Computed values

With r²SCAN, we obtain for a Zn atom (bonded to 4 O; 3.59 Å from the defect) at interstitial H (charge +1; as a hydroxyl; nearest metals Ga at 2.4 Å, Zn at 2.6 Å, Ga at 2.7 Å, Ga at 2.9 Å and Zn at 3.0 Å) in amorphous In-Ga-Zn oxide (In:Ga:Zn = 1:3:2) (remark: not checked against measurements; a learned potential made the glass; without the cell's charged background, about 0.2 eV higher per unit of positive charge; with the core hole its sign may differ) an initial-state Zn 1s binding-energy shift (relative to its element's mean in the defect-free film) of 0.35 eV and an initial-state Zn 1s binding-energy shift (relative to the same atom without the defect) of 0.02 eV. With r²SCAN, we obtain for a Zn atom (bonded to 4 O; 2.87 Å from the defect) at interstitial H (charge +1; as a hydroxyl; nearest metals Ga at 2.4 Å, Zn at 2.4 Å, Zn at 2.5 Å, Zn at 2.9 Å and Zn at 3.0 Å) in non-crystalline Ga-Zn oxide of metal composition Ga:Zn = 1:2 (remark: not checked against measurements; a learned potential made the glass; includes a lasting rearrangement of the glass; without the cell's charged background, about 0.2 eV higher per unit of positive charge; with the core hole its sign may differ) an initial-state Zn 1s binding-energy shift (relative to its element's mean in the defect-free film) of -0.09 eV and an initial-state Zn 1s binding-energy shift (relative to the same atom without the defect) of 0.19 eV.